HSE06 run on interstitial C near the interface of SiO2 with the polar 4H-SiC faces, (0001) and (000-1), 0.6 Å into the amorphous SiO2 from interface 2, the C face, (000-1), of 4H-SiC against SiO2, bonded to 1 C + 2 O at charge +2, bonded to 1 C + 1 H + 1 O + 1 Si at charge -2 (remark: one site in one model; a metastable level; includes a wider rearrangement of the stack; this method missed its lab check; includes rebonding) finished: E_opt(+2 → +1) above EV of 4H-SiC = 2.94 eV, Franck-Condon relaxation energy in charge state +1 after the vertical transition from +2 = 1.98 eV, mass-weighted atomic displacement on charge capture or emission, ΔQ (+2/+1) = 10.4 amu^½ Å